First-principles data

crystal  space group  case  functional  remark  result  experiment
SnSi6CGe6  P1  neutral Si vacancy (site 3 of 6), 28-atom cell  r2SCAN+SOC  -  density of states within about 0.4 eV of the Fermi level 0.190 states/eV per atom  -
Pt2Al  Pnma, #62  Pt-site Pd (site 2 of 2), dopant: Pd, 6.25%  DFT-PBEsol  -  density of states within about 0.4 eV of the Fermi level 0.359 states/eV per atom  -
full-Heusler Co2FeAl  -  Co-site Pt, 1 of 16 replaced  DFT-HSE06  doubtful: it includes the strain energy of another functional's geometry  substitution energy -1.93 eV  -
LaYScGa2  F222  -  DFT-PBEsol  -  calculated band gap 0.00 eV  -
SbTeCl  P3m1, #156  2D sheet, N = 2 layers  r2SCAN+D3(BJ)  -  mean distance to the nearest neighbour 2.905 Å; height between the outermost atoms 9.686 Å; mean spacing of the layers 6.373 Å  -
La2NiZnO6  R-3, #148  (11-20) face, 8.2-Å-thick slab  DFT (LDA)  -  calculated smallest direct gap 0.436 eV  -
RuFeIr3  -  thin (001)-oriented layer, thickness: approx. 10 Å, indexing: ordered cell, substitution: Pd for outermost Ir  vdW-DF-C09  -  work function 5.05 eV  -
PbRu2O6  P-31m, #162  neutral Kr interstitial, 27-atom supercell, referenced to the pure elements  SevenNet-0 (machine-learned potential)  -  formation energy 4.88 eV  -
ZrNbMn4  F-43m, #216  Nb-site Pb, 1 of 4 replaced  N12  doubtful  net spin moment of the cell 12.42 μB  -
Ti2TaVN2  P4mm  -  SevenNet-0 (machine-learned potential)  doubtful: the cell and its end members may not have kept one structure  energy of mixing from TiVN and TiTaN in the P4/nmm structure 33.31 meV/atom  -
CdS  R3m, #160  S-site P (site 3 of 3), 1 of 12 replaced  r2SCAN+D3(BJ)-ATM  doubtful: the moment doesn't fit the electron count, so bands are partly filled on this k-mesh  calculated widest gap near the Fermi level 1.182 eV; calculated gap between filled and empty levels 0.000 eV  undoped CdS (phase not stated): band gap = 2.4 eV (direct, bulk)
Sc4ZrNi5  P4/mmm, #123  (110) face, 8.8-Å-thick slab  DFT-r2SCAN  -  mean distance to the nearest neighbour 2.568 Å; distance between the film's outermost nuclei 7.088 Å; shortest distance between two atoms 2.514 Å  -